Relaxed structures from a DFT study of an O vacancy near the interface of amorphous Y2O3 on amorphous SiO2

They can include metastable forms and reference structures, such as a clean host or a free molecule. Learned potentials proposed many of the starting structures, and made any amorphous part.

A periodic cell (O129Si35Y40, charge +2), relaxed in r2SCAN:
204
Lattice="11 0 0 0 11 0 0 0 24.2653" pbc="T T T"
Si 1.244 5.897 0.141
Y 9.119 6.687 0.384
O 10.404 2.268 0.505
O 10.804 5.227 0.475
Y 7.325 9.622 0.451
Si 4.271 0.825 0.622
O 1.228 7.432 0.704
O 6.979 7.542 0.699
O 8.744 0.24 1.019
O 2.417 5.219 1.038
O 5.63 0.148 1.126
Y 5.137 6.644 1.118
O 5.527 4.533 1.187
O 9.189 8.56 1.43
O 3.281 1.532 1.731
O 7.944 3.04 1.654
O 3.835 8.348 1.67
O 0.79 0.069 1.878
Y 3.738 3.712 2.017
Y 10.059 3.915 2.196
O 8.658 5.78 2.292
Y 7.152 1.073 2.612
O 6.942 9.644 2.66
Y 2.103 7.058 2.794
Y 10.155 9.967 2.756
O 5.534 2.646 3.07
Y 7.673 7.667 3.087
Y 6.921 4.385 3.167
O 5.9 6.404 3.266
Y 1.856 1.069 3.444
O 0.471 2.849 3.546
Y 4.814 9.442 3.538
O 3.337 5.152 3.653
O 0.544 5.76 3.799
O 0.779 8.63 3.762
O 8.889 0.503 3.953
O 6.054 0.344 4.449
O 8.757 3.773 4.362
O 3.416 7.924 4.443
O 9.059 8.707 4.438
O 3.338 10.766 4.424
O 2.903 2.518 4.918
Y 1.684 4.356 5.021
Y 10.48 7.203 4.984
Y 9.985 2.043 5.083
Y 5.029 2.129 5.114
Y 4.614 6.195 5.145
O 6.301 8.331 5.227
O 0.659 0.341 5.316
Y 7.594 10.187 5.295
O 5.992 4.24 5.413
Y 2.039 9.362 5.415
O 9.291 6.132 6.435
Y 7.965 4.4 6.489
O 2.922 5.552 6.542
O 0.49 3.029 6.567
O 8.468 2.201 6.714
O 0.614 8.005 6.747
Y 2.079 1.434 6.759
O 4.299 1.443 7.165
Y 6.407 8.032 7.443
O 4.156 8.272 7.384
O 6.674 10.458 7.393
O 2.103 10.376 7.583
O 6.703 5.905 7.926
Y 2.36 7.125 7.964
Y 10.941 9.819 8.103
O 8.876 8.742 8.299
Y 7.681 1.149 8.374
Y 9.965 6.65 8.411
Y 4.339 10.338 8.372
Y 10.922 3.203 8.633
Y 4.381 2.928 8.707
O 9.117 4.489 8.726
O 0.86 5.36 8.815
O 10.046 0.938 8.961
O 2.153 2.316 8.959
O 6.561 2.942 9.202
O 0.505 8.281 9.424
O 5.876 8.783 9.516
Y 7.214 4.948 9.776
O 4.707 1.137 9.872
O 2.83 7.06 10.264
Y 7.873 9.082 10.271
O 8.698 6.814 10.429
O 3.236 9.9 10.351
O 7.755 0.257 10.457
O 3.727 4.077 10.618
Y 1.891 5.257 10.629
Y 2.712 1.064 10.867
O 0.06 2.998 11.103
O 5.527 5.989 11.091
Y 9.859 0.857 11.157
Y 4.641 8.091 11.155
Y 1.451 8.99 11.25
O 0.889 0.082 11.348
Y 6.165 1.511 11.514
O 9.768 9.47 11.542
Si 4.743 4.733 11.758
O 10.705 5.531 11.761
Si 9.19 6.213 11.833
O 5.768 3.583 12.147
O 8.219 4.926 12.071
O 8.222 2.239 12.191
Si 10.993 3.975 12.374
O 6.497 9.048 12.355
O 4.15 1.046 12.633
O 3.131 8.482 12.807
O 1.514 4.165 12.925
O 3.681 5.398 12.889
Si 8.338 3.578 13.047
O 9.119 7.328 12.994
Si 9.62 8.893 13.034
O 9.929 3.629 13.498
O 0.134 8.811 13.641
O 6.285 0.268 13.805
Si 2.366 5.269 13.834
Si 6.948 9.729 13.758
O 8.593 9.869 13.807
O 1.359 6.552 13.906
Si 4.647 0.544 14.078
O 7.497 3.806 14.368
Si 3.505 8.674 14.359
O 4.131 10.124 14.591
Si 0.876 7.869 14.772
O 4.5 7.502 14.886
O 6.848 6.295 15.121
O 6.628 8.912 15.114
O 4.24 1.583 15.239
O 2.628 4.821 15.334
O 2.178 8.63 15.285
Si 7.234 4.809 15.608
Si 5.946 7.535 15.635
O 0.06 4.236 15.951
O 10.923 7.64 16.031
O 1.981 2.568 16.341
Si 1.618 4.127 16.41
O 5.961 4.196 16.356
O 8.564 4.848 16.535
Si 3.362 1.783 16.597
O 9.329 2.331 16.828
Si 9.8 3.872 16.92
O 2.88 0.423 17.303
O 6.808 1.816 17.321
O 5.802 7.469 17.257
Si 5.817 3.11 17.531
O 4.27 2.691 17.569
Si 10.585 7.941 17.601
O 9.08 8.514 17.64
O 1.738 4.868 17.844
Si 8.334 1.607 17.889
O 4.154 9.322 17.963
O 8.876 0.106 18.082
O 6.766 9.714 18.07
Si 5.569 8.667 18.341
O 10.321 4.072 18.448
O 10.714 6.563 18.386
O 0.549 8.977 18.387
Si 8.312 9.657 18.484
Si 3.459 10.641 18.583
Si 0.437 5.187 18.794
O 6.251 3.848 18.899
O 4.536 0.62 19.292
O 8.358 2.317 19.347
O 2.39 10.181 19.698
O 5.605 8.394 19.939
Si 1.112 9.216 19.899
Si 7.168 3.157 20.043
O 8.443 9.296 20.071
O 0.864 5.25 20.334
O 1.431 7.815 20.666
Si 5.008 1.073 20.768
O 0.031 10.022 20.808
O 6.199 2.161 20.856
O 7.776 4.295 20.99
O 3.299 5.96 21.016
Si 1.732 6.303 21.208
O 8.399 6.879 21.265
Si 8.278 8.483 21.441
Si 5.439 9.131 21.404
O 5.616 10.746 21.422
O 3.755 1.749 21.532
O 5.895 6.068 21.585
Si 7.446 5.658 21.789
O 4.122 8.744 22.136
Si 4.412 5.747 22.172
O 6.876 8.797 22.224
Si 10.675 10.009 22.393
O 4.506 4.133 22.524
O 9.404 8.938 22.559
Si 3.705 2.738 22.817
O 1.348 6.122 22.766
O 10.194 0.447 23.003
O 0.985 9.749 23.248
O 7.998 1.822 23.331
O 7.774 5.332 23.335
O 2.292 2.755 23.507
O 4.067 6.568 23.496
O 4.796 2.112 23.945
Y 2.843 8.689 23.876
Y 6.813 3.422 24.041
Si 9.262 1.314 24.142
O 3.292 10.869 24.07
Y 1.221 0.933 24.228

A periodic cell (O129Si35Y40, charge +2), relaxed in HSE06:
204
Lattice="11 0 0 0 11 0 0 0 24.2653" pbc="T T T"
Y 1.188 0.956 0.028
Si 1.239 5.943 0.195
Y 9.039 6.662 0.367
O 10.37 2.287 0.545
O 10.79 5.294 0.531
Y 7.297 9.632 0.5
O 6.95 7.536 0.616
Si 4.268 0.876 0.662
O 1.272 7.471 0.758
O 8.725 0.241 1.036
O 5.657 0.223 1.113
O 2.405 5.231 1.067
O 5.526 4.566 1.216
Y 5.124 6.674 1.159
O 9.15 8.533 1.449
O 7.937 3.031 1.698
O 3.846 8.375 1.733
O 3.31 1.575 1.794
O 0.776 0.101 1.937
Y 3.747 3.743 2.057
Y 10.053 3.925 2.225
O 8.605 5.764 2.261
Y 7.146 1.076 2.666
O 6.893 9.625 2.672
Y 10.157 9.953 2.771
Y 2.094 7.097 2.854
O 5.559 2.676 3.122
Y 7.695 7.673 3.106
Y 6.934 4.404 3.204
O 5.913 6.435 3.282
Y 1.885 1.074 3.494
O 0.484 2.866 3.562
Y 4.808 9.425 3.626
O 3.346 5.183 3.661
O 0.772 8.671 3.801
O 0.558 5.81 3.88
O 8.905 0.493 3.989
O 8.796 3.794 4.387
O 6.085 0.376 4.521
O 3.408 7.932 4.508
O 9.058 8.7 4.451
O 3.345 10.753 4.458
O 2.955 2.529 4.928
Y 1.715 4.364 5.02
Y 10.009 2.045 5.097
Y 10.517 7.248 5.081
Y 5.08 2.192 5.178
Y 4.616 6.198 5.158
O 6.315 8.329 5.29
Y 7.602 10.17 5.344
O 0.727 0.4 5.368
O 6.063 4.302 5.426
Y 2.017 9.382 5.482
O 0.548 3.035 6.546
Y 8.029 4.456 6.528
O 2.976 5.482 6.537
O 9.298 6.223 6.537
O 0.768 7.941 6.744
Y 2.169 1.46 6.783
O 8.546 2.251 6.798
O 4.351 1.548 7.229
Y 6.424 7.957 7.504
O 4.237 8.18 7.478
O 6.805 10.405 7.463
O 2.237 10.42 7.616
O 6.753 5.844 8.046
Y 2.438 6.995 8.022
Y 7.798 1.134 8.457
Y 10.924 3.2 8.53
Y 10.085 6.677 8.516
Y 0.199 9.912 8.475
Y 4.405 10.257 8.456
O 9.14 8.783 8.584
O 9.159 4.48 8.721
Y 4.365 2.851 8.926
O 0.907 5.214 8.931
O 10.017 1.139 9.118
O 2.108 2.285 9.125
O 0.756 8.076 9.298
O 6.621 2.841 9.492
O 5.982 8.675 9.572
O 4.693 1.036 9.928
Y 7.345 4.934 9.865
O 2.941 6.862 10.347
Y 7.936 8.957 10.402
O 3.356 9.659 10.382
O 7.851 0.168 10.551
O 8.79 6.648 10.598
O 0.818 10.631 10.578
O 3.776 4.021 10.823
Y 1.857 5.147 10.806
Y 2.717 0.741 10.953
Y 9.911 0.604 11.23
O 5.648 5.885 11.22
Y 4.713 7.986 11.196
Y 1.478 8.564 11.228
Y 6.325 1.592 11.502
O 0.286 6.522 11.587
O 9.79 9.355 11.685
Si 4.829 4.667 11.915
Si 9.733 6.258 11.878
O 8.612 2.23 12.224
O 9.545 4.656 12.151
O 5.84 3.53 12.364
O 4.422 0.752 12.482
O 6.601 8.921 12.458
O 1.462 1.468 12.841
O 3.181 8.384 12.842
O 3.803 5.368 13.078
O 9.247 7.191 13.136
Si 9.145 3.42 13.157
Si 9.696 8.756 13.174
O 1.681 4.069 13.352
O 0.241 8.798 13.697
Si 1.072 2.629 13.814
O 6.46 0.16 13.908
O 10.483 2.813 13.918
Si 7.05 9.597 13.855
Si 4.818 0.349 13.958
O 8.686 9.714 13.979
Si 2.53 5.302 14.058
O 1.496 6.542 14.104
O 8.163 4.06 14.245
Si 3.565 8.589 14.378
O 4.298 9.985 14.579
Si 0.971 7.897 14.848
O 4.504 7.384 14.925
O 4.192 1.451 14.96
O 6.842 6.216 15.233
O 6.659 8.799 15.204
O 2.266 8.679 15.346
Si 7.423 4.749 15.498
O 1.857 2.557 15.601
O 2.69 4.936 15.628
Si 5.928 7.452 15.707
O 6.173 3.829 15.914
O 0.016 4.245 16.118
O 10.954 7.715 16.059
Si 3.276 1.731 16.222
Si 1.585 4.096 16.442
O 8.521 4.848 16.696
O 9.252 2.328 16.881
O 2.686 0.565 17.148
O 4.146 2.758 17.099
Si 9.726 3.857 17.078
O 6.698 1.62 17.228
Si 5.767 2.977 17.211
O 5.643 7.481 17.312
Si 10.631 7.869 17.637
O 9.099 8.364 17.745
Si 8.219 1.516 17.852
O 4.202 9.602 17.88
O 8.86 0.051 18.039
O 1.735 4.362 18.015
O 6.8 9.643 18.065
O -0.001 6.439 18.251
Si 5.495 8.746 18.328
O 0.495 8.955 18.451
Si 8.336 9.588 18.485
Si 3.342 10.829 18.469
O 6.109 3.795 18.56
O 10.234 4.044 18.606
Si 0.475 5.039 18.877
O 4.246 0.968 19.174
O 8.143 2.281 19.276
O 2.334 10.248 19.582
Si 6.977 3.259 19.832
O 5.442 8.465 19.918
Si 1.099 9.26 19.925
O 8.465 9.332 20.079
O 0.873 5.259 20.398
Si 4.831 1.25 20.661
O 5.974 2.389 20.738
O 7.612 4.475 20.658
O 1.418 7.862 20.696
O 0.058 10.079 20.857
O 3.27 6.041 21.059
O 5.503 10.877 21.121
Si 1.706 6.357 21.262
O 8.309 6.963 21.319
Si 5.364 9.278 21.351
Si 8.229 8.569 21.462
O 3.637 1.817 21.579
Si 7.38 5.676 21.718
O 5.833 6.123 21.65
Si 4.357 5.809 22.235
O 4.118 8.924 22.205
O 6.819 8.998 22.159
Si 10.664 10.047 22.435
O 4.393 4.202 22.584
O 9.37 9.001 22.569
O 1.308 6.169 22.81
Si 3.633 2.791 22.877
O 10.19 0.486 23.039
O 7.791 5.21 23.206
O 0.957 9.769 23.307
O 7.979 1.839 23.355
O 4.024 6.665 23.536
O 2.238 2.775 23.593
Y 2.848 8.75 23.946
O 4.756 2.163 23.962
Y 6.801 3.415 24.107
O 3.264 10.919 24.148
Si 9.235 1.332 24.174

A periodic cell (O129Si35Y40, charge +1, net moment 1 μB), relaxed in HSE06:
204
Lattice="11 0 0 0 11 0 0 0 24.2653" pbc="T T T"
Y 1.239 0.929 0.032
Si 1.275 5.894 0.202
Y 9.092 6.668 0.428
O 10.818 5.269 0.549
Y 7.331 9.617 0.528
O 10.422 2.262 0.558
Si 4.297 0.852 0.673
O 6.99 7.529 0.711
O 1.319 7.428 0.752
O 5.676 0.202 1.149
O 8.746 0.239 1.054
O 2.43 5.168 1.074
O 5.556 4.536 1.244
Y 5.163 6.642 1.179
O 9.191 8.545 1.48
O 7.967 3.022 1.714
O 3.879 8.344 1.73
O 3.307 1.562 1.775
O 0.803 0.077 1.941
Y 3.781 3.717 2.094
Y 10.078 3.916 2.253
O 8.652 5.771 2.321
Y 7.17 1.06 2.687
O 6.924 9.625 2.692
Y 10.18 9.956 2.806
Y 2.12 7.075 2.857
O 5.577 2.648 3.135
Y 7.7 7.67 3.142
Y 6.958 4.386 3.223
O 5.933 6.409 3.308
Y 1.893 1.065 3.497
O 0.495 2.849 3.574
Y 4.836 9.419 3.633
O 3.358 5.172 3.674
O 0.794 8.643 3.791
O 0.576 5.782 3.863
O 8.914 0.483 4.006
O 8.811 3.778 4.381
O 3.36 10.745 4.447
O 6.099 0.353 4.531
O 3.429 7.918 4.498
O 9.077 8.706 4.473
O 2.966 2.522 4.922
Y 1.716 4.346 5.032
Y 10.002 2.04 5.113
Y 10.523 7.226 5.054
Y 5.09 2.161 5.193
Y 4.621 6.175 5.173
O 0.723 0.375 5.346
O 6.327 8.337 5.279
O 6.052 4.274 5.42
Y 7.62 10.172 5.383
Y 2.04 9.366 5.475
Y 8.002 4.447 6.542
O 2.974 5.472 6.536
O 9.285 6.202 6.487
O 0.527 3.021 6.551
O 8.473 2.227 6.738
O 0.754 7.944 6.715
Y 2.15 1.444 6.784
O 4.335 1.513 7.224
O 4.19 8.191 7.433
Y 6.373 7.96 7.494
O 6.727 10.424 7.465
O 2.217 10.402 7.591
O 6.723 5.857 7.987
Y 2.39 7.003 7.998
Y 7.733 1.168 8.439
Y 0.138 9.898 8.405
Y 4.383 10.269 8.445
Y 10.017 6.686 8.473
O 9.078 8.853 8.466
Y 10.914 3.21 8.555
O 9.125 4.484 8.704
O 0.886 5.252 8.828
Y 4.336 2.865 8.893
O 2.087 2.241 9.037
O 9.966 1.154 9.056
O 0.662 8.054 9.278
O 6.548 2.868 9.37
O 5.902 8.72 9.541
Y 7.283 4.923 9.859
O 4.622 1.055 9.954
O 2.851 6.952 10.337
Y 7.872 9.041 10.315
O 8.649 6.833 10.407
O 3.292 9.697 10.385
O 7.759 0.212 10.506
O 0.754 10.576 10.455
O 3.697 4.114 10.7
Y 1.764 5.212 10.738
Y 2.595 0.771 10.862
O 5.582 5.954 11.122
Y 9.891 0.641 11.169
Y 4.651 8.04 11.201
Y 1.404 8.581 11.188
Y 6.194 1.542 11.528
O 0.028 6.383 11.545
Si 9.441 6.341 11.745
O 9.76 9.392 11.655
Si 4.758 4.73 11.8
O 8.771 4.845 11.896
O 8.382 2.248 12.133
O 0.785 1.645 12.199
O 5.788 3.574 12.165
O 6.479 9.017 12.411
O 4.146 0.94 12.602
Si 0.492 3.148 12.604
O 3.127 8.397 12.854
Si 8.705 3.579 12.953
O 3.801 5.414 13.007
O 9.006 7.273 13.017
O 1.737 4.058 13.081
Si 9.575 8.795 13.139
O 10.226 3.415 13.539
O 6.285 0.242 13.841
O 0.082 8.694 13.752
Si 6.928 9.695 13.807
O 8.572 9.813 13.889
Si 2.5 5.237 13.953
Si 4.634 0.482 14.051
O 1.443 6.47 14.051
O 7.801 4.019 14.18
Si 3.502 8.622 14.395
O 4.149 10.064 14.594
Si 0.903 7.794 14.848
O 4.487 7.466 14.988
O 4.188 1.529 15.192
O 6.86 6.278 15.225
O 6.602 8.887 15.17
O 2.174 8.631 15.319
O 2.753 4.802 15.466
Si 7.376 4.787 15.523
Si 5.944 7.51 15.71
O 0.152 4.231 16.027
O 6.148 3.955 16.133
O 10.995 7.547 16.138
O 2.037 2.565 16.452
Si 1.702 4.129 16.506
O 8.643 4.803 16.538
Si 3.41 1.745 16.596
O 9.431 2.298 16.877
Si 9.877 3.848 16.961
O 2.92 0.396 17.318
O 6.924 1.69 17.323
O 5.827 7.461 17.337
Si 5.96 3.01 17.412
O 4.409 2.624 17.501
Si 10.625 7.895 17.677
O 9.123 8.47 17.682
Si 8.439 1.551 17.923
O 1.786 4.868 17.943
O 4.214 9.326 18.023
O 8.983 0.057 18.138
O 6.834 9.697 18.136
Si 5.621 8.669 18.407
O 10.366 4.054 18.499
O 10.737 6.543 18.505
O 0.567 8.951 18.459
Si 8.381 9.622 18.531
Si 3.485 10.634 18.612
O 6.399 3.838 18.729
Si 0.471 5.166 18.874
O 4.529 0.641 19.314
O 8.415 2.28 19.37
O 2.422 10.158 19.723
Si 7.219 3.187 19.967
O 5.647 8.419 20.01
Si 1.143 9.208 19.957
O 8.524 9.261 20.112
O 0.898 5.226 20.413
O 1.445 7.811 20.739
Si 5.048 1.116 20.761
O 6.191 2.25 20.774
O 7.799 4.349 20.898
O 0.093 10.042 20.871
O 3.322 5.997 21.074
Si 1.749 6.298 21.276
O 8.414 6.881 21.351
O 5.709 10.806 21.397
Si 8.339 8.485 21.497
Si 5.515 9.195 21.457
O 3.806 1.754 21.562
O 5.913 6.05 21.643
Si 7.465 5.635 21.809
Si 4.427 5.755 22.231
O 4.23 8.832 22.248
O 6.951 8.864 22.269
Si 10.729 10.008 22.452
O 4.475 4.145 22.569
O 9.483 8.916 22.596
Si 3.709 2.735 22.847
O 1.365 6.099 22.826
O 10.224 0.433 23.068
O 7.804 5.255 23.337
O 1.036 9.757 23.311
O 8.043 1.848 23.364
O 2.283 2.707 23.496
O 4.096 6.59 23.546
Y 2.904 8.707 23.947
O 4.8 2.135 23.982
Y 6.838 3.397 24.131
Si 9.282 1.314 24.19
O 3.314 10.879 24.153

A periodic cell (O129Si35Y40), relaxed in HSE06:
204
Lattice="11 0 0 0 11 0 0 0 24.2653" pbc="T T T"
Y 1.2 0.95 0.009
Si 1.229 5.884 0.159
Y 9.04 6.69 0.426
O 10.392 2.282 0.541
O 10.763 5.29 0.526
Y 7.29 9.643 0.494
Si 4.259 0.89 0.63
O 1.294 7.423 0.694
O 6.947 7.548 0.657
O 8.704 0.266 1.02
O 2.371 5.145 1.038
O 5.658 0.268 1.08
O 5.509 4.562 1.226
Y 5.128 6.67 1.159
O 9.14 8.576 1.46
O 3.266 1.592 1.735
O 7.929 3.058 1.697
O 3.831 8.361 1.7
O 0.772 0.09 1.914
Y 3.744 3.741 2.102
Y 10.051 3.959 2.272
O 8.61 5.821 2.33
O 6.846 9.648 2.627
Y 7.126 1.085 2.66
Y 2.073 7.077 2.823
Y 10.137 9.987 2.788
O 5.543 2.674 3.116
Y 7.64 7.723 3.145
Y 6.922 4.42 3.214
O 5.884 6.441 3.287
Y 1.851 1.088 3.473
O 0.449 2.858 3.566
Y 4.792 9.436 3.637
O 3.303 5.202 3.655
O 0.733 8.635 3.734
O 0.517 5.762 3.808
O 8.867 0.513 3.963
O 8.786 3.811 4.354
O 3.298 10.753 4.416
O 6.046 0.364 4.492
O 3.372 7.93 4.466
O 9.03 8.758 4.456
O 2.934 2.551 4.885
Y 1.663 4.356 5.033
Y 10.452 7.22 4.99
Y 9.95 2.056 5.112
Y 5.066 2.184 5.185
Y 4.566 6.199 5.168
O 6.296 8.393 5.236
O 0.657 0.381 5.296
O 6.004 4.307 5.386
Y 1.966 9.372 5.434
Y 7.583 10.24 5.394
O 9.196 6.233 6.425
Y 7.948 4.456 6.535
O 2.938 5.479 6.508
O 8.286 2.161 6.607
O 0.466 3.027 6.559
O 0.698 7.909 6.633
Y 2.099 1.454 6.762
O 4.288 1.517 7.18
O 4.162 8.2 7.385
O 6.645 10.449 7.444
Y 6.345 7.991 7.471
O 2.154 10.397 7.528
O 6.68 5.882 7.948
Y 2.337 7.029 7.968
Y 7.67 1.194 8.413
Y 9.971 6.715 8.406
O 8.999 8.886 8.4
Y 0.058 9.958 8.355
Y 4.334 10.292 8.418
Y 10.917 3.247 8.639
O 9.073 4.482 8.628
O 0.842 5.315 8.761
Y 4.293 2.88 8.857
O 9.909 1.16 8.969
O 2.077 2.215 8.964
O 0.598 8.103 9.197
O 6.506 2.912 9.299
O 5.86 8.747 9.511
Y 7.244 4.945 9.83
O 4.593 1.082 9.926
O 8.606 6.87 10.337
O 2.802 7.021 10.27
Y 7.829 9.079 10.29
O 3.246 9.735 10.35
O 0.701 10.602 10.364
O 7.716 0.239 10.473
O 3.652 4.189 10.588
Y 1.695 5.256 10.71
Y 2.533 0.802 10.847
Y 9.88 0.704 11.126
O 5.544 5.991 11.082
Y 1.345 8.613 11.114
Y 4.592 8.066 11.162
Y 6.148 1.563 11.513
O 10.976 6.49 11.484
O 9.73 9.448 11.627
Si 4.688 4.769 11.728
Si 9.393 6.388 11.686
O 8.7 4.907 11.845
O 8.286 2.297 12.056
O 5.687 3.594 12.109
O 0.796 1.569 12.199
Si 0.412 3.147 12.202
O 6.43 9.049 12.384
O 4.121 0.927 12.574
O 3.071 8.409 12.818
Si 8.719 3.603 12.873
O 1.648 4.091 12.87
O 3.717 5.451 12.92
O 8.941 7.323 12.953
Si 9.534 8.833 13.101
O 10.244 3.394 13.345
O 0.027 8.707 13.738
Si 2.384 5.19 13.817
Si 6.886 9.708 13.785
O 6.237 0.248 13.854
O 8.527 9.838 13.865
Si 4.58 0.474 14.029
O 1.362 6.453 14.002
O 7.833 4.032 14.133
Si 3.454 8.611 14.358
O 4.096 10.056 14.577
Si 0.85 7.776 14.803
O 4.452 7.464 14.948
O 6.572 8.876 15.14
O 4.113 1.524 15.163
O 6.815 6.261 15.198
O 2.671 4.724 15.322
O 2.129 8.595 15.29
Si 7.351 4.771 15.466
Si 5.905 7.502 15.67
O 0.079 4.209 15.945
O 6.126 3.912 16.055
O 10.95 7.536 16.107
Si 1.632 4.124 16.407
O 1.971 2.563 16.476
O 8.587 4.793 16.525
Si 3.348 1.747 16.568
O 9.38 2.287 16.843
Si 9.83 3.835 16.908
O 2.867 0.392 17.292
O 6.876 1.675 17.309
O 5.789 7.462 17.304
Si 5.919 3.003 17.357
O 4.368 2.621 17.46
Si 10.575 7.896 17.636
O 9.076 8.483 17.636
O 1.731 4.932 17.814
Si 8.394 1.556 17.899
O 4.17 9.322 17.988
O 8.941 0.066 18.135
O 6.791 9.702 18.107
O 10.354 4.048 18.436
Si 5.579 8.67 18.37
O 0.512 8.952 18.43
O 10.667 6.551 18.482
Si 8.338 9.625 18.499
Si 3.436 10.627 18.578
O 6.354 3.852 18.666
Si 0.443 5.181 18.794
O 4.479 0.635 19.279
O 8.375 2.31 19.335
O 2.38 10.143 19.692
Si 7.167 3.212 19.915
Si 1.088 9.211 19.927
O 5.603 8.43 19.977
O 8.488 9.251 20.076
O 0.903 5.222 20.326
Si 5.002 1.128 20.717
O 6.143 2.265 20.714
O 1.367 7.815 20.72
O 0.051 10.064 20.84
O 7.729 4.377 20.855
O 3.286 6.056 21.041
Si 1.702 6.299 21.232
O 8.377 6.891 21.342
Si 5.477 9.211 21.422
O 5.668 10.823 21.36
O 3.763 1.773 21.514
Si 8.303 8.495 21.472
O 5.87 6.083 21.64
Si 7.418 5.649 21.793
Si 4.375 5.788 22.207
O 4.199 8.847 22.224
O 6.915 8.886 22.232
Si 10.691 10.032 22.423
O 4.402 4.175 22.511
O 9.446 8.94 22.566
Si 3.65 2.76 22.795
O 1.308 6.054 22.774
O 10.187 0.457 23.04
O 8.017 1.888 23.333
O 7.764 5.256 23.315
O 0.998 9.777 23.28
O 2.216 2.714 23.422
O 4.035 6.607 23.531
O 4.742 2.176 23.933
Y 2.868 8.727 23.927
Y 6.796 3.412 24.127
O 3.281 10.903 24.12
Si 9.249 1.344 24.166
